DFT results

crystal; symmetry; system; theory; remark; result
SnMgP2O8; C2/m; -0.5% isotropic strain within the (010) plane; MACE-MPA-0 (machine-learned potential); -; "energy relative to the unstrained cell 0.228 meV/atom; mean in-plane stress, positive in tension -0.625 GPa"
Sn3Si4Ge7; R3m; ordered, space group R3m, 14% unlike pairs; DFT (r2SCAN); -; "density 4.755 g/cm³; mean distance to the nearest neighbour 2.468 Å; lattice constant a 4.096 Å; lattice constant c 70.45 Å"
Co2Pt6Ni; Fmmm; -; PET-OMat-S (machine-learned potential); -; volume 14 Å³ per atom
ZnIr2Sc2; Immm; -; PET-OMat-S (machine-learned potential); -; lowest optical phonon at the zone centre (negative if imaginary) 92.54 cm⁻¹
AuCoRh2Mg4; R-3m; -; mBEEF; -; net moment 0.1 μB per atom
double perovskite La2MgGeO6; -; -3% isotropic strain within the (0001) plane; mBJ; doubtful; mean electron mass 1.90 electron masses
TaReTe4; Pmmn; -; TASK; -; median energy of the optical transitions 3.564 eV
Ag5Ta; P4/mmm; -; EAM (force field); -; "elastic constant C11 215.9 GPa; elastic constant C12 49.45 GPa; elastic constant C13 88.13 GPa; elastic constant C33 125.8 GPa; elastic constant C44 41.29 GPa"
NiPtRhOs; Pmmm; -; SevenNet-0 (machine-learned potential); -; "shear modulus (Hill average) 70.69 GPa; Young's modulus (Hill average) 195.1 GPa; Poisson's ratio (Hill average) 0.380; longitudinal speed of sound in a polycrystal 4.718 km/s; transverse speed of sound in a polycrystal 2.079 km/s; elastic Debye temperature 290.7 K"
CuPt4U; F-43m; -; DFT (r2SCAN); doubtful: the cells may be in different spin or electronic states, so their differences needn't come from the stated change; energy of formation -0.5 eV per atom
Pb2MgCaP4; I-4; -; DFT (r2SCAN); -; energy of formation -0.3 eV per atom
Ga3AlPAs3; Pmm2; -1.5% uniaxial strain along [100]; hybrid DFT (HSE06); -; calculated band gap 1.8 eV